BeCdSi2As4 (space group I-4), holes
functional: r2SCAN with spin–orbit coupling
absolute Seebeck coefficient S(T = 600 K) at doping level N = 1e+18 cm⁻³: 578 μV K⁻¹
absolute Seebeck coefficient S(T = 600 K) at doping level N = 1e+19 cm⁻³: 385 μV K⁻¹
absolute Seebeck coefficient S(T = 600 K) at doping level N = 1e+20 cm⁻³: 218 μV K⁻¹
absolute Seebeck coefficient S(T = 600 K) at doping level N = 1e+21 cm⁻³: 104 μV K⁻¹

scheelite-type yttrium vanadate, mobile holes (h⁺)
functional: r2SCAN with spin–orbit coupling
absolute Seebeck coefficient S(T = 600 K) at doping level N = 1e+18 cm⁻³: 814 μV K⁻¹
absolute Seebeck coefficient S(T = 600 K) at doping level N = 1e+19 cm⁻³: 616 μV K⁻¹
absolute Seebeck coefficient S(T = 600 K) at doping level N = 1e+20 cm⁻³: 418 μV K⁻¹
absolute Seebeck coefficient S(T = 600 K) at doping level N = 1e+21 cm⁻³: 226 μV K⁻¹